First-principles data

compound & space group & case & functional & remark & result & measured \\
\hline
TlAuI6 & C2/m, monoclinic & (100) surface, 7.2 Å thick layer & r²SCAN & - & mean distance to the nearest neighbour 2.781 Å; distance between the film's outermost nuclei 5.270 Å; shortest distance between two atoms 2.582 Å & - \\
Pb2SO4F2 & C2/c & (001) surface, 4.1 Å film & HSE06 & - & electron affinity 1.47 eV & - \\
Sr3Fe3Si2SbO14 & P321, trigonal & Zn substituting for Fe, sublattice concentration 1/6 & r²SCAN & not the ground state; doubtful: two programs disagree under PBEsol & substitution energy 1.28 eV & - \\
MgIn2 & I4/mmm, tetragonal & neutral missing In atom, in the magnesium-rich limit, using a cell of 27 atoms & LDA & doubtful: it includes the strain energy of another functional's geometry & defect formation energy 0.41 eV & - \\
Zr2AuAl2 & P4/mbm, tetragonal & (100) surface, 16.4 Å thick layer & r²SCAN & - & density of states within about 0.2 eV of the Fermi level 0.449 states/eV per atom & - \\
Ca2ScO3 & - & thin (001)-oriented layer, thickness ≈ 10 Å, indexed as {110} in the underlying cubic cell, Sr substituted for the outermost Ca & r²SCAN & - & density of states within about 0.2 eV of the Fermi level 0.230 states/eV per atom & - \\
Fe5Co & P4/mmm, tetragonal & - & PBEsol & doubtful & density of states within about 0.4 eV of the Fermi level 0.769 states/eV per atom & - \\
PbMnBr4 & P2/m, monoclinic & - & HSE06+D3 & - & computed band gap 3.80 eV & - \\
MoSi2-type Cr2Al & - & Zr substituting for Cr, sublattice concentration 1/18 & HSE06 & - & density of states within about 0.4 eV of the Fermi level 0.486 states/eV per atom & - \\
hexagonal YH3O3 & - & - & WC & doubtful: it includes the strain energy of another functional's geometry & energy of formation -2.02 eV/atom & formation enthalpy -1413 kJ/mol (298 K) \\
Rb3K3Cd6As5P & P31m, trigonal & - & PBEsol & - & energy of formation -0.37 eV/atom & - \\
ordered MoS0.5Se1.5 & Pmm2, orthorhombic & neutral missing Mo atom (site 4 of 4), supercell of 48 atoms & r²SCAN+rVV10 & doubtful & computed gap between filled and empty levels 0.191 eV & - \\
HfZrSnS6 & R3 & sheet, 1 layer & r²SCAN+D3(BJ) & - & cleavage energy 0.30 J/m2 & - \\
Ba2LuWO6 & Fm-3m & Y substituting for Lu, 1 in 4 & HSE06 & - & substitution energy -0.03 eV & - \\
AuGaS2 & R-3m, rhombohedral & (11-20) surface, 5.4 Å thick layer & optB88-vdW & doubtful: the cell's symmetry or starting geometry may have kept it from a lower structure & computed band gap 1.17 eV & - \\
ZrTa5C6 & Cmmm, orthorhombic & - & r²SCAN & - & volume 11.4 Å³/atom & - \\
SrCaSn2Te4 & P2/m & Bi substituting for Sn (site 1 of 2), 1 in 8 & PBEsol & - & substitution energy 1.18 eV & - \\
MnNiS2O8 & P-3m1, trigonal & - & LDA+U & - & net moment 0.58 μB/atom & - \\
Mg6Y2Zr & P6/mmm & - & MS-B86bl & - & density of states within about 0.4 eV of the Fermi level 0.818 states/eV per atom & - \\
Ti2ZnAl3 & P63/mmc, hexagonal & neutral missing Ti atom, vs. pure elements, 36 atoms/cell & HSE06 & doubtful: it includes the strain energy of another functional's geometry & defect formation energy 2.50 eV & - \\
LaY3Si4 & Cm, monoclinic & - & PET-OMat-S (machine-learned potential) & - & energy of formation -0.79 eV/atom & - \\
SrIrCoO6 & P312, trigonal & (11-20) surface, 5.1 Å thick layer & PBEsol & - & electron affinity 5.57 eV & - \\
TaPd3 & Pmmn, orthorhombic & (100) surface, 6.8 Å thick layer & rev-vdW-DF2 & doubtful: it includes the strain energy of another functional's geometry & surface energy 2.12 J/m2 & - \\
MnCr2TeO8 & Cmmm, orthorhombic & - & PBEsol+DMFT & not the ground state & computed band gap 1.64 eV & - \\
CdHg2S3 & Imm2, orthorhombic & (100) surface, 6.2 Å thick layer & WC & - & electron affinity 4.25 eV & - \\
CaAgAl6 & P4/mmm, tetragonal & neutral missing Ca atom, supercell of 32 atoms & r²SCAN & - & density of states within about 0.4 eV of the Fermi level 0.262 states/eV per atom & - \\
NaCu4Se2S2 & P3m1, trigonal & - & r²SCAN & - & volume 18.0 Å³/atom & - \\
Ta2Co2AlSb & I-42d, tetragonal & (110) surface, 4.1 Å thick layer & optPBE-vdW & - & work function 4.44 eV & - \\
KZnP & - & thin (11-20)-oriented layer, approximately 8 Å thick, with Na on the outermost K sites & N12 & - & ionization energy 4.42 eV & - \\
TaNiP & Pnma, orthorhombic & (100) surface, 12.1 Å thick layer & PBEsol+DMFT & - & largest lasting moment of a d shell in the paramagnet 0.064 μB; largest instantaneous moment of a d shell 1.000 μB; mass enhancement of the quasiparticles 1.103 & - \\
Sc4Zn3Al & R-3m, rhombohedral & neutral Sc on the Zn site (site 1 of 2), vs. pure elements, 32 atoms/cell & PET-MAD-S 1.6 (machine-learned potential) & - & defect formation energy 1.70 eV & - \\
NaH3O2 & Pbca & sheet, 1 layer & HISS & - & ionization energy 7.48 eV & - \\